{"formula": "Sc–N bond cleavage in ScF2(H2O)-NHSc(OH)2(H2O) (a cluster model of ScN) by HF2⁻ in aqueous solution", "case": "3 added explicit waters, c(etchant) = 1 mol/L, via initial addition of the new group to the metal", "xc": "r2SCAN-D4/SMD//B3LYP-D4", "remark": "this method missed its lab check; the metal has fewer neighbors than in many solids, so may react far more easily than its film; the metal may hold too few waters; ωB97M-V's barriers on metals are below measured ones; forms with a further bridge, which can be much lower, were left out", "Δ‡G at 25 °C (greatest increase from the reactants or any preceding local minimum) [kJ mol⁻¹]": 33.2, "log10(k_Eyring/s⁻¹) per bond at 25 °C with 1 mol/L etchant": 7.0}
{"formula": "Ge–H bond cleavage in the germanium cluster model Ge(GeH3)3-H by NH2O⁻ in aqueous solution", "case": "3 extra explicit H2O, [etchant] = 1 M, associative alternative to the lowest pathway found", "xc": "ωB97M-V/C-PCM//B3LYP-D4", "remark": "this method missed its lab check; the vibrations don't confirm a saddle; ωB97M-V's barriers for Ge and SiGe are far above those from measured etch rates", "Δ‡G at 25 °C (greatest increase from the reactants or any preceding local minimum) [kJ mol⁻¹]": 120.2}
{"formula": "Ge-Si bond breaking by H2O in the water-solvated Ge(SiH3)(OH)2-SiH3 cluster model of SiGe", "case": "pure water, 4 explicit water molecules added, direct adduct-free alternative to the lowest pathway identified", "xc": "LC-ωPBE-D3(BJ)/SMD//B3LYP-D4", "remark": "this method missed its lab check; ωB97M-V's barriers for Ge and SiGe are far above those from measured etch rates", "Δ‡G at 25 °C (greatest increase from the reactants or any preceding local minimum) [kJ mol⁻¹]": 163.7}
{"formula": "breaking of the Mo-O bond in a cluster model of MoO3, MoO2(OH)-OMoO2OH, on reaction with F⁻ in the aqueous phase", "case": "microsolvated with 1 extra explicit H₂O, c(etchant) = 1 mol L⁻¹, new group adds to the metal first", "xc": "ωB97M-V/C-PCM//B3LYP-D4", "remark": "this method missed its lab check; the metal has fewer neighbors than in many solids, so may react far more easily than its film; the metal may hold too few waters; with so few waters the barrier may be far off; ωB97M-V's barriers on metals are below measured ones; forms with a further bridge, which can be much lower, were left out", "Δ‡G at 25 °C (greatest increase from the reactants or any preceding local minimum) [kJ mol⁻¹]": 42.4, "log10(k_Eyring/s⁻¹) per bond at 25 °C with 1 mol/L etchant": 5.4}